First-principles data

With LAK on r2SCAN geometries, we obtain for an H atom (of a hydroxyl; nearest O at 0.981 and 2.11 Å; its O has In at 2.19 Å (which has 6 O), In at 2.20 Å (6 O), Zn at 2.27 Å (4 O)) at interstitial H (charge +1; as a hydroxyl; nearest metals In at 2.6 Å, In at 2.6 Å, Zn at 2.8 Å, Ga at 3.0 Å and Ga at 3.0 Å) in amorphous InGaZnO4 of low density (5.53 g/cm³) (remark: such values missed their lab check, which had only other elements; a learned potential made the glass) a nuclear quadrupole coupling constant C_Q of ²H of 0.251 MHz and a quadrupolar asymmetry parameter ηQ of 0.05. Calculations on the isolated neutral Mo–Ta diatomic system (lowest-energy electronic state found) with scalar-relativistic r2SCAN yield an energy of the HOMO with the atoms 0.35 Å apart of -4.52 eV, an energy of the HOMO with the atoms 0.4 Å apart of -2.93 eV, an energy of the HOMO with the atoms 0.45 Å apart of -2.79 eV, an energy of the HOMO with the atoms 0.5 Å apart of -1.94 eV, an energy of the HOMO with the atoms 0.6 Å apart of -1.93 eV and an energy of the HOMO with the atoms 0.7 Å apart of -1.95 eV. Calculations on missing O atom near the interface of amorphous Al2O3 with amorphous InGa3Zn2O8 (a-InGa3Zn2O8 side, 1.1 Å from interface 1, local coordination 2 Ga + 1 In, Fermi level at the valence band maximum of a-InGa3Zn2O8, O2 molecule reference) with HSE (remark: one site in one model; a lower structure may be missing; not checked against measurements) yield a ΔEf, charge state +2 of -2.97 eV. With harmonic transition-state theory on r2SCAN+rVV10//rev-vdW-DF2, we obtain for CH2NCH2(ads) → CH2N(ads) + CH2(ads) on NiSi2(111) with Si termination (remark: the same calculation in rev-vdW-DF2 missed its lab check on barriers) a log10(k1/s⁻¹), forward step, T = 200 °C of -1.8, a log10(k1/s⁻¹), forward step, T = 300 °C of 1.1, a log10(k1/s⁻¹), forward step, T = 400 °C of 3.1 and a log10(k_rev/s⁻¹) at 300 °C, per site at unit coverages of 2.6. With r2SCAN+rVV10 on rescaled rev-vdW-DF2 geometries, we obtain for a single O-for-Co substitution 0.1 Å under the mixed Co–Si termination of CoSi(100) (O shifts off the site during geometry optimization) (remark: the same calculation in rev-vdW-DF2 missed its lab check on pure metals; the slab may have a lower magnetic state) an impurity segregation energy, E(this site) − E(same site type 4.3 Å deep) of -3.33 eV. With r2SCAN+rVV10, we obtain for GaS monolayer, free-standing, with one top-side S point vacancy and one Ni atom (as adsorbed, bottom-side approach) a Bader charge of Ni of 0.16 e, a local magnetic moment on the Ni atom from Hirshfeld partitioning of 0.00 μB, a N↑ − N↓ of 0 μB, a minimum Ni–S distance of 2.20 Å and a minimum Ni–Ga distance of 2.33 Å. With r2SCAN+rVV10 with HSE06 band edges, we obtain for arsenic at the sulfur position (AsS) in wurtzite CdS (under the most favourable growth conditions for the dopant, Δμ_As = -0.1 eV and Δμ_S = -1.38 eV relative to the elemental phases) (remark: not checked against measurements) a formation energy at the VBM for charge state +3 of 0.27 eV, a formation energy at the VBM for charge state +2 of 0.73 eV, a formation energy at the VBM for charge state +1 of 0.93 eV, a formation energy at the VBM for charge state -1 of 2.36 eV and a formation energy with the Fermi level at midgap of 1.24 eV. Calculations on the gas-phase reaction BMe3(OH2) → BMe3 + H2O with ωB97M-V//PBE0-D3(BJ) (remark: this method missed its lab check) yield a DH_298 (bond dissociation enthalpy) of 7.9 kJ mol⁻¹, a reaction free energy at 298 K and 1 bar of -36 kJ mol⁻¹, a reaction free energy at 500 K and 1 bar of -63 kJ mol⁻¹ and a reaction free energy at 700 K and 1 bar of -90 kJ mol⁻¹. Calculations on one impact of a neutral 14 eV Ar atom on graphite(0001) surface (projectile launched 45° from the normal, aimed to miss one top-layer carbon atom by 1.26 Å and another by 0.43 Å, 0 K substrate) with r2SCAN molecular dynamics (remark: one trajectory, not a mean) yield a total kinetic energy of the atoms remaining at the end of the 177 fs trajectory of 4.27 eV, an increase in potential energy at the end of the 177 fs run of 2.33 eV and a dissipated energy E_diss from damping that mimics the surrounding solid (end of run, 177 fs) of 1.49 eV. Calculations on the gas-phase dissociative electron attachment e⁻ + tmeda → (CH3)2NCHCH2N(CH3)2 + H⁻ (parent molecule: tetramethylethylenediamine) with r2SCAN-D4//ωB97X-D3(BJ) (remark: not checked against measurements) yield a 0 K thermochemical limit for the reaction of 2.88 eV. With r²SCAN, we obtain for an O atom (neighbours Ga at 1.82 Å (which has 3 O), Ga at 1.85 Å (4 O), Zn at 1.95 Å (4 O); 3.03 Å from the defect) at an O vacancy (charge +1; the missing O was bonded to 2 In and 2 Ga; nearest metals Ga at 1.9 Å, In at 2.3 Å, Ga at 2.5 Å, In at 2.8 Å and In at 3.6 Å) in non-crystalline In–Ga–Zn oxide with [In]:[Ga]:[Zn] = 2:3:1 (remark: not checked against measurements; a learned potential made the glass; it may ionize in a larger cell; this form is never the stable one in HSE06) a contact hyperfine parameter for O-17 of -34.6 MHz, a principal ¹⁷O HFCC (smallest in magnitude) of -26.9 MHz, a principal value of A(¹⁷O) with the second-largest magnitude of -27.2 MHz and a ¹⁷O HFC tensor principal value of greatest magnitude of -49.5 MHz. With r2SCAN+rVV10, we obtain for one Ni atom on free-standing graphene with a divacancy whose 4 rim atoms each carry one H (at the transition state for passing through) a d⊥ from the sheet mid-plane of 0.90 Å, a Bader charge of Ni of 0.50 e, a local magnetic moment on the Ni atom from Hirshfeld partitioning of 0.00 μB, a N↑ − N↓ of 0 μB, a minimum Ni–H distance of 1.64 Å and a minimum Ni–C distance of 1.88 Å. Calculations on the dissociative attachment process e + TiF(NH3) → F⁻ + Ti(NH3) in the gas phase with CCSD(T)//ωB97X-D3(BJ) (remark: not checked against measurements; a ground state's spin is unsure) yield a 0 K thermochemical limit for the reaction of 2.67 eV. Calculations on an O atom (bonded to 1 Ga and 2 Zn; 3.59 Å from the defect) at interstitial H (charge +1; as a hydroxyl; nearest metals Ga at 2.3 Å, Zn at 2.3 Å, Ga at 2.4 Å, Ga at 2.6 Å and Zn at 2.8 Å) in amorphous Ga-Zn oxide (Ga:Zn = 1:1) with HSE06 on r2SCAN geometries (remark: such values missed their lab check; a learned potential made the glass) yield a ¹⁷O quadrupolar coupling constant C_Q of 4.68 MHz. With transition-state theory on rev-vdW-DF2 on r2SCAN+rVV10 geometries, we obtain for one Ne atom on free-standing monolayer 1H-WSe2 with two Se vacancies, one in each face and as close as they can be (remark: not checked against measurements; bonds of the sheet break open; new bonds form within the sheet; rough, by a factor of ten or more; no tunnelling) a log10 of the permeation rate per pore in s⁻¹ from the gas at 1 bar and 25 °C of -76.7 and a log10 of the permeation rate per pore in s⁻¹ from the gas at 1 bar and 400 °C of -30.3. Calculations on Si-Sn co-doped m-HfO2 (P21/c), 3.12 cat% Si and 3.12 cat% Sn (fully relaxed Hf30SiSnO64 supercell, one special quasi-random structure) with GGA-PBEsol (remark: not checked against measurements) yield an ε∞ (mean) of 4.91.